First-principles data

| Compound | Symmetry | System | Theory | Result |
|---|---|---|---|---|
| α-O | No. 12 | - | HSE06+D3 | wavenumber of the lowest-lying optical phonon at the Brillouin zone centre (negative if imaginary) 21.35 cm^-1 |
| Hf3S2SeTe3 | R3 | - | r2SCAN+rVV10 | wavenumber of the lowest-lying optical phonon at the Brillouin zone centre (negative if imaginary) 62.83 cm^-1 |
| Al₅P₂Sb₃ | No. 119 | - | PET-OMat-S+D3(BJ) (machine-learned potential) | wavenumber of the lowest-lying optical phonon at the Brillouin zone centre (negative if imaginary) 53.02 cm^-1 |
| rubidium copper hafnium sulfide (Rb₂Cu₂HfS₄) | No. 21 | +3% [001] uniaxial strain, lateral dimensions fixed | HSE | wavenumber of the lowest-lying optical phonon at the Brillouin zone centre (negative if imaginary) 38.34 cm^-1 |
| chalcopyrite AgInS₂ | - | under uniaxial strain of -1% in the [100] direction | GGA-PBEsol | wavenumber of the lowest-lying optical phonon at the Brillouin zone centre (negative if imaginary) 33.07 cm^-1 |
| HfTiPd₂W₂ intermetallic | No. 44 | - | r²SCAN | wavenumber of the lowest-lying optical phonon at the Brillouin zone centre (negative if imaginary) -29.28 cm^-1 |
| manganese cobalt antimonide (MnCo₅Sb) | No. 123 | - | GGA-PBEsol | wavenumber of the lowest-lying optical phonon at the Brillouin zone centre (negative if imaginary) 123.8 cm^-1 |
| Si₂TiS₃Se₃ | No. 156 | - | r2SCAN+D3(BJ) | wavenumber of the lowest-lying optical phonon at the Brillouin zone centre (negative if imaginary) 25.99 cm^-1 |
| Sc₃ZrCu₂ intermetallic | No. 123 | -1.2% equibiaxial strain in (001) | GGA-PBEsol | wavenumber of the lowest-lying optical phonon at the Brillouin zone centre (negative if imaginary) 93.80 cm^-1 |
| scandium indium sulfide (ScInS₂) | No. 166 | - | GGA-PBEsol | wavenumber of the lowest-lying optical phonon at the Brillouin zone centre (negative if imaginary) 51.36 cm^-1 |
| Sn₅Si₂C | No. 156 | - | HSE | wavenumber of the lowest-lying optical phonon at the Brillouin zone centre (negative if imaginary) 35.01 cm^-1 |
| ZrMoV4 | F-43m | - | GGA-PBEsol | wavenumber of the lowest-lying optical phonon at the Brillouin zone centre (negative if imaginary) 174.0 cm^-1; electron-phonon coupling constant λ 0.939; electron mean free path (EMFP) at room temperature 1.556 nm |